First-principles data

Calculations on the reaction Hf(OtBu)4 → Hf(OtBu)3* + OtBu* (Hf(OtBu)4 = tetrakis(tert-butoxo)hafnium) at a full inhibitor layer of pyridine (bound by pyridine → C5H4N* + ½ H2; 4.7 per nm²), less one molecule per cell, on bare Cu(111) (1.48 nm² cell) with rev-vdW-DF2//r2SCAN+rVV10 (remark: not checked against measurements; a surface atom is drawn up, over an unknown barrier; from a constrained structure, not a true saddle) yield an apparent barrier (transition state vs. separated reactants) of 2.87 eV, an activation energy Ea referenced to the adsorbed state of 3.66 eV and an inhibitor-induced shift in transition-state energy (inhibited minus uninhibited surface, each at its best site) of 3.22 eV.
Calculations on the reaction Ru(tmm)(CO)3 → Ru(tmm)(CO)2* + CO (Ru(tmm)(CO)3 = tricarbonyl(trimethylenemethane)ruthenium) at a full inhibitor layer of benzotriazole (bound by benzotriazole + NH2* → C6H4N3* + NH3; 3.4 per nm²) on amorphous Si3N4 with 4.3 NH2 and 4.3 NH per nm² (1.16 nm² cell) with r2SCAN+rVV10 (remark: not checked against measurements; from a constrained structure, not a true saddle; its edge-sharing tetrahedra may be unusually reactive; one patch of a glass that a learned potential made; the slab has a lower form) yield an apparent barrier (transition state vs. separated reactants) of 3.00 eV, an activation energy Ea referenced to the adsorbed state of 3.61 eV and an inhibitor-induced shift in transition-state energy (inhibited minus uninhibited surface, each at its best site) of 2.08 eV.